Simulation summary

| Compound | Symmetry | System | Method | Remark | Result |
|---|---|---|---|---|---|
| RhF* on AlF-precovered Rh(111), 9.9 AlF nm⁻² | - | 1.01 nm² cell | rev-vdW-DF2 | this method missed its lab check on clean surfaces; the layer rearranges into a higher form than its reference, and a lower one may exist; an adsorbed state may be short-lived | formation energy relative to Rh(s), HF(g) and H₂(g) 0.36 eV; shift in adsorption energy vs. the clean surface (positive if weaker) -0.67 eV |
| bilayer of α-In2Se3 (fourfold side down) in AbBcA BaAcB stacking | - | sites lettered from the bottom, anions in capitals | HSE06-D3(BJ) on r2SCAN+rVV10 geometries | not checked against measurements; a layer's own planes slip at some shifts, so it may keep its form only by symmetry | electrostatic potential step Δφ across the slab (vacuum above minus below) -2770.3 mV |
| charge-compensated Sr-doped tetragonal HfO₂ (P42/nmc) with Sr on 6.25% of cation sites and vacancies on 3.12% of O sites | - | stress-free, one quasi-random Hf30Sr2O62 cell | DFT-PBEsol | the same calculation in r2SCAN+rVV10 missed its lab check; the tetragonal cell is distorted, and is tetragonal only on average; linear only in small fields | average low-frequency dielectric constant at constant strain 32.4; smallest principal component of the clamped static dielectric tensor 29.5; intermediate principal static dielectric constant at constant strain 30.4; largest principal static relative permittivity ε^S 37.2 |
| Al2 Cu1 | No. 140 | Ta diffusion by exchange with a vacancy, on Al's site, paired with a vacancy of Al | DFT-r2SCAN | not checked against measurements; activation energies built on it missed their lab check | migration barrier within the (110) plane 1.58 eV; E_m (3D), upper bound 3.23 eV; highest saddle-point energy for solute jumps, relative to the most stable solute–vacancy pair 1.58 eV |